1. amorphous GaZnO_x (Ga/Zn = 1/5), Zn atom (bonded to 4 O; 3.83 Å from the defect) at interstitial H (charge -1; as H on metal; nearest metals Zn at 1.6 Å, Zn at 1.7 Å, Zn at 2.2 Å, Zn at 2.8 Å and Zn at 3.2 Å): DFT (r2SCAN) (remark: such values missed their lab check; a learned potential made the glass; usually not the lowest form at this charge; includes a lasting rearrangement of the glass; the sign means little, as η is near 1) ⁶⁷Zn quadrupole coupling constant (C_Q) 17.8 MHz, quadrupolar asymmetry 0.91
2. gas-phase dissociation FeMe⁺ → Fe⁺ + CH3: ωB97M-V//ωB97X-D3(BJ) (remark: not checked against measurements; unsure, as CCSD(T) disagrees; a ground state's spin is unsure) ΔE_diss(0 K) 2.76 eV
3. cubic elemental iron [Im-3m], C interstitial migration, ferromagnetic state: RPBE (remark: this method missed its lab check on diffusivities) Em (3D diffusion, without ZPE) 0.90 eV, migration energy for three-dimensional diffusion including zero-point energy 0.87 eV
4. wurtzite InN [P63mc], Zn on In's site, charge -1, no free-carrier scattering, averaged over directions: PBEsol (partly with r²SCAN force constants) + T-matrix and Boltzmann transport (remark: the same calculation in r2SCAN missed its lab check on dopants that give free carriers; the defect's scattering is probably a little low; the host's gap nearly or wholly closes in this functional) phonon thermal conductivity at 300 K and a defect density of 1 × 10¹⁷ cm⁻³ 112 W/m-K, κph (T = 300 K, n_def = 1 × 10¹⁸ cm⁻³) 112 W/m-K, lattice heat conductivity for 1 × 10¹⁹ defects per cubic centimeter at 300 K 107 W/m-K, κph (T = 300 K, N_def = 1 × 10²⁰ cm⁻³) 83.4 W/m-K, κ_lat(300 K) at a defect concentration of 1×10²¹ cm⁻³ 39.7 W/m-K
5. orthorhombic silicon carbodiimide nitride [Aea2], As interstitial (As_i): hybrid DFT (HSE06) (remark: a lower state may be missing; a further charge may be stable; this method missed its lab check) maximum stable charge state 3 e
6. single As dopant replacing a host atom 4.0 Å under the Rh(110) surface: BEEF-vdW on rescaled rev-vdW-DF2 geometries (remark: the same calculation in rev-vdW-DF2 missed its lab check on pure metals) formation energy of substitutional As at the Rh site relative to AsH3(g) − 3/2 H2(g) and Rh(s) -0.97 eV, segregation energy E_seg with respect to the same type of site at a depth of 5.2 Å (negative if this site is favoured) -0.03 eV
7. a-SiO2 with an OH site density of 4.1 sites/nm², reaction O-H* + Ta(NtBu)(NMe2)3 → O-Ta(NHtBu)(NMe2)3* (Ta(NtBu)(NMe2)3 = (tert-butylimido)tris(dimethylamido)tantalum), 1.45 nm² supercell, gas pressure 10 Pa: transition-state theory on optB88-vdW//r²SCAN+rVV10 (remark: r2SCAN+rVV10 missed its lab check on sticking probabilities; no saddle was found; one patch of a glass that a learned potential made; the reference surface relaxed to a lower form; the slab has a lower form) base-10 logarithm of the per-site forward rate in s⁻¹ at 250 °C, assuming no reverse reaction 4.1
8. cubic Hf2Pd [Fd-3m], structure optimized with r2SCAN: r²SCAN+SOC (remark: it has a gap, or nearly one, in some functional, so may be no metal) average Fermi velocity 1.53 ×10⁵ m/s
9. CH3NCH adsorbed on Al/Ni-terminated NiAl(110): r²SCAN+rVV10//rev-vdW-DF2 (remark: the same calculation in rev-vdW-DF2 missed its lab check) formation energy referenced to gas-phase CH4, NH3 and H2 2.28 eV
10. hydrogenated amorphous SiC with 42 atomic percent hydrogen (simulated as Si40C44H60), reaction Si-CH3 + NH3 → Si-NH2 + CH4 of one molecule with one Si-CH3 bond, at a representative 1.89 Å Si–C bond, with the attacked Si coordinated by 4 C, and the leaving C by 3 H and 1 Si at 104°, 109° and 122° to that bond: r²SCAN+rVV10 (remark: barely checked against measurements; the glass is a bond-switching model; probably about 0.2 eV too low, to judge by coupled cluster on molecules) energy of the transition state with respect to the separated reactants (free molecule and glass) 2.38 eV, barrier height from the molecule's lowest-energy configuration adjacent to the bond 2.75 eV
11. gaseous Ti(SH), name: (sulfanyl)titanium: ωB97X-D3(BJ) distance between the titanium and sulfur atoms 2.340 Å
12. In,Nb-codoped polar orthorhombic ZrO2 (Pca2₁) with 3.12% In and 3.12% Nb on the cation sites, fully relaxed, single Zr30InNbO64 SQS: hybrid DFT (HSE06) εr^S (static, mean) 25.3, static dielectric constant along the long a axis at fixed strain 21.2, static relative permittivity εr along the b axis at constant strain 27.4, clamped static relative permittivity along the polar axis c 27.2